Simulation summary

compound & theory & shortest adatom–Cu bond length at the saddle point of the hop with the lowest activation energy [Å] & Δz from the clean surface's topmost atom, at the saddle point of the hop with the lowest activation energy [Å] & atoms-in-molecules (AIM) charge at the saddle point of the minimum-barrier hop [e] & abs(μ_spin) on the adatom (Hirshfeld, easiest-hop saddle) [μ_B] \\
\hline
a single W adatom on Cu(110) under 3% of biaxial compression & r2SCAN+rVV10 & 2.42 & 1.12 & 0.31 & 2.40 \\